Calculated properties

solid Sn(C7H11N2)2 (C7H11N2 has SMILES CN(C)Cc1ccc[n-]1), molecular crystal, SG P21/c, 4 f.u./primitive cell
functional: r²SCAN+rVV10//rev-vdW-DF2
remark: the same calculation in rev-vdW-DF2 missed its lab check on differences between like compounds
latent heat of sublimation at 298 K: 130.5 kJ/mol

ZrO2:Sr (Pca2₁, 6.25% cation-site substitution, 3.12% of O sites vacant for charge balance), uniform cation-plane-crossing switching path through Pbcm (oxygen crosses), (111) film, ε_biax = 0%, one quasirandom Zr30Sr2O62 cell
functional: r²SCAN+rVV10
volume per cation at the transition state: 34.02 Å3
calculated band gap (at the transition state): 3.79 eV

amorphous indium gallium zinc oxide (In:Ga:Zn = 1:3:2 in atomic ratio) with interstitial oxygen, at a site where it rests at charge 0 as a peroxide ion, with O bonded to Ga at 1.94 Å, Ga at 2.12 Å, and O bonded to Zn at 2.02 Å, Ga at 2.16 Å, Zn at 2.19 Å, Fermi level at the conduction band minimum, against ½O2
functional: HSE06 (relaxed in HSE06)
remark: a learned potential made the glass; not checked against measurements, and a related check on crystals missed; one site in one model
formation energy in charge state 0: 0.96 eV
formation energy in charge state -2: -2.51 eV

interstitial fluorine just below the silicon-terminated (011) surface of IrSi, axes b < a < c, weakest-bound F of an adlayer of 5.1 atoms/nm² (4 per cell) moved below the surface to its most stable site 2.15 to 4.3 Å deep, other F atoms left on the surface
functional: rev-vdW-DF2
remark: a whole plane shifted sideways, so it may depend on the slab's size
F height above the topmost atoms of the clean surface: -4.41 Å
nearest-neighbor F–Si distance: 1.71 Å
d(F–F) to the nearest other atom of the adlayer: 6.89 Å
net Bader charge of F: -0.85 e